We ran PBEsol on orthorhombic LaLuO<sub>3</sub> (+2% biaxial strain parallel to (001)) and found that its ε(0) is 34.6. When unstrained LaLuO3 (perovskite, Pnma) is measured, the static permittivity is 22 (single crystal).
When Bi1 Ca1 O6 Sb1 Sr1 in R3 is calculated with r²SCAN+D4, the ε(0) is 27.0.
We ran PBEsol on Ga4 Ge1 Si1 Te2 in I-4 (remark: doubtful) and found that its ε(0) is 18.1.
We ran PBEsol on Ag1 Ga1 S2 in P3m1 (remark: doubtful) and found that its ε(0) is 30.6. In the lab, Ag1 Ga1 S2 (chalcopyrite, I-42d) shows a static permittivity of 8.37.
We ran PBEsol on Be1 Br3 Cs1 in Cmc2<sub>1</sub> and found that its ε(0) is 5.9.
We ran PBEsol on Ca1 Li2 Na2 P2 in R-3m and found that its ε(0) is 15.9.
We ran r²SCAN+D3(BJ) on orthorhombic-II ZrO<sub>2</sub> and found that its ε(0) is 26.7. In experiments on ZrO2 (phase not stated), the static permittivity is 25 (gate dielectric).
When O4 Se1 Sr1 in I4<sub>1</sub>/a (-1.5% biaxial strain parallel to (001)) is calculated with r²SCAN, the ε(0) is 9.1.
We ran r²SCAN on Cs1 F6 Li1 Sn1 in P312 and found that its ε(0) is 5.2.
When As1 B4 P1 Sb2 in Amm2 is calculated with PBEsol (remark: doubtful), the ε(0) is 11.4.
We ran r²SCAN on Ba2SiF8 in C2/m and found that its ε(0) is 6.5.
We ran r²SCAN+D3(BJ) on Ca1 Ge1 K2 O4 in I-4 and found that its ε(0) is 11.8.
We ran PBEsol on CdBe4S2Se3 in R3m and found that its ε(0) is 8.4.
When In2S2Se in I41md is calculated with r²SCAN+D3(BJ), the ε(0) is 7.6.
When S2 Se1 Te1 Zn4 in I-4 (+1% biaxial strain parallel to (100)) is calculated with PBEsol, the ε(0) is 10.4.
We ran r²SCAN on Br4 Cl1 I1 La2 in Amm2 (shear strain of +1.2% between the [010] and [100] directions) and found that its ε(0) is 8.7.
We ran PBEsol on Cd1 Pb2 S2 Se1 in Cm (remark: doubtful) and found that its ε(0) is 46.8.
When scheelite-type HfSiO<sub>4</sub> is calculated with r²SCAN, the ε(0) is 14.0. Experimentally, HfSiO4 (amorphous) has a static permittivity of 15.
When Ga4 O7 Sr1 in C2/c (uniaxial [010] strain of +1.5%) is calculated with PBEsol, the ε(0) is 11.6.
When Hg1 Na2 Se4 Sn1 in I-4 is calculated with r²SCAN, the ε(0) is 11.0.
When Br1 I1 K4 O1 in I4mm is calculated with r²SCAN+D3(BJ)-ATM, the ε(0) is 7.4.
When Br3 Ca3 P1 in Pm-3m is calculated with PBEsol+D3(BJ)-ATM, the ε(0) is 11.1.
When InOF in P21/c (on the lattice of ScOF) is calculated with PBEsol (remark: doubtful), the ε(0) is 9.6.
When RbKAlF5 in Pmmm is calculated with r²SCAN, the ε(0) is 5.1.
When Ac1 Rb2 S3 Te1 Y1 in Pm is calculated with PBEsol, the ε(0) is 13.7.
When Al1 Ga3 S4 Se4 Sr2 in Pm is calculated with PBEsol, the ε(0) is 10.0.
We ran r²SCAN on Cl6 Cs2 Ir1 Li1 in P-3m1 and found that its ε(0) is 6.5.
We ran PBEsol on Ag2 Cs1 K1 O4 in C2 (-2% biaxial strain parallel to (001)) and found that its ε(0) is 6.9.
When Bi1 Ga1 O3 in Cm (12 GPa) is calculated with PBEsol, the ε(0) is 140.3.
We ran r²SCAN on Al1 H1 Rb1 Sb1 in P3m1 and found that its ε(0) is 9.1.
We ran r²SCAN on Mg2CdZnTe4 in P-4m2 and found that its ε(0) is 8.9.
We ran r²SCAN on Lu1 Na1 S2 in R-3m ((0001)-plane biaxial strain: +3%, cell clamped out of plane) and found that its ε(0) is 13.8.